Computed values

Calculations on Au3 Ba2 Ga4 Sn1 (P-4m2) with DFT-r2SCAN yield a V_zz(Ba) of 3.91 ×10²¹ V/m², a Ba-site field-gradient asymmetry parameter of 0.91, a magnitude of C_Q(Ba) of 22.3 MHz, a position of the highest-frequency peak in the barium NQR spectrum of 12.6 MHz, a V_zz(Sn) of -17.8 ×10²¹ V/m² and a Sn-site field-gradient asymmetry parameter of 0.00.